Calculated properties

With r2SCAN+rVV10, we obtain for SrRh4Bi12 in Im-3 a density of 10.81 g/cm³, an energy above competing phases of 0 meV/atom, a cohesive energy of 3.57 eV/atom and a states at Fermi level of 0.45 per eV per atom.
Calculations on chalcopyrite MgSnSb2 (102) with r2SCAN+rVV10 yield a surface energy of 0.62 J/m².
Calculations on Ho3AlC3 in Pmma with r2SCAN+rVV10 (remark: 4f moments left out) yield a net moment of 0.00 μB per atom.
With r2SCAN meta-GGA, we obtain for Ti6O2N (10-10) in P-31m a surface energy of 2.12 J/m².
With GW (G₀W₀@r2SCAN), we obtain for tetragonal zircon BVO (start: r²SCAN) a calculated band gap of 4.30 eV.
Calculations on KAuHg in C2/m with r2SCAN meta-GGA yield an energy of formation of -0.33 eV per atom.
With r2SCAN, under hydrostatic pressure, we obtain for Pb3ZrTi2O9 in Pmm2 a bulk modulus under hydrostatic pressure of 71 GPa.
With r2SCAN meta-GGA, we obtain for Zr3TiO8 (21-1) in P-1 an ionization potential of 7.01 eV.
Calculations on interstitial Co in Sr3Mg4Si4 in Immm with r2SCAN meta-GGA yield a binding energy of one added Co atom of -1.75 eV, a volume that one added Co atom takes up of 18.7 Å³ and a change of the cell's net moment with one Co atom added of 0.68 μB.
Calculations on K_Ba in Ba5Ge2N6 in C2/c with r2SCAN, against HSE06's band edges yield a defect's donor level, below the conduction-band bottom of 1.54 eV, a defect's deepest level, from the nearer band edge of 0.72 eV and a dopant acceptor level above the valence-band top of 0.72 eV.
Calculations on LaTe2 in Pma2 with r2SCAN+rVV10 yield a calculated band gap of 0.00 eV.
Calculations on the (11-1) surface of Ag2Ga2Te3S in C2 with r2SCAN+rVV10 yield a surface energy of 0.42 J/m².
With r2SCAN meta-GGA, we obtain for Ca2OsSi2 in C2/m a volume of 20.7 Å³ per atom.
With r2SCAN meta-GGA, we obtain for Fe6CoGe in P4/mmm a volume of 11.9 Å³ per atom.
With r2SCAN meta-GGA, we obtain for interstitial Se in Y5Zr3N8 in R-3m (remark: with one N atom pushed out of its site) a volume that one added Se atom takes up of 32.3 Å³.
With r2SCAN+rVV10, we obtain for the (010) surface of ZrPt in Cmcm a work function of 3.86 eV.